Compound	Space group	Functional	Result
rhombohedral LuOBr	R-3m	r2SCAN+rVV10	calculated density 7.65 g/cm3; energy relative to competing phases -83 meV/atom; cohesive energy per atom 6.17 eV per atom
orthorhombic Tb3PS2	Immm	GGA-PBEsol	calculated density 7.48 g/cm3; energy relative to competing phases -2 meV/atom; DOS(EF) 0.35 per eV per atom
Sr2AgSc2Ge2VO12	I41/acd	r²SCAN	calculated density 4.83 g/cm3; energy relative to competing phases 18 meV/atom; cohesive energy per atom 5.77 eV per atom
rhombohedral Ga19Sb15P4	R3	r²SCAN	calculated density 5.34 g/cm3; cohesive energy per atom 3.04 eV per atom